compound & space group & system & method & DOS near E_F (about ±0.2 eV) [states/eV per atom] & DOS spin polarization near E_F [%] & largest on-site spin moment [Bohr magnetons] \\
\hline
Fe₄B₃ (0 0 1) & C2/c, No. 15 & 11.1 Å thick film & DFT (PBEsol) & 0.676 & -41.06 & 2.186 \\